{"compound": "Ga9 N9 Sr19", "space_group": "C2/m", "method": "r2SCAN+rVV10", "shear modulus [GPa]": 17, "Young's modulus [GPa]": 44}
{"compound": "Cs2K2Au", "space_group": "P4/mmm", "method": "r2SCAN+rVV10", "shear modulus [GPa]": 3, "Young's modulus [GPa]": 7}